{"formula": "Cs2Al2Se3S", "sg": "Pm", "xc": "HSE06", "remark": "doubtful: it includes the strain energy of another functional's geometry", "energy of mixing ΔE_mix (reference states: CsAlS2 and CsAlSe2, both in space group Ama2) [meV/atom]": -2.310}